DFT results

HISS run on ZnCoPb2O2Se2 (P3m1) (remark: not the ground state) finished: hole mass (harmonic mean over directions) = 0.459 m_e, shear modulus (Hill average) = 25.53 GPa, Young's modulus (Hill average) = 68.03 GPa, elastic constant C11 = 104.7 GPa, elastic constant C12 = 53.97 GPa, elastic constant C13 = 50.14 GPa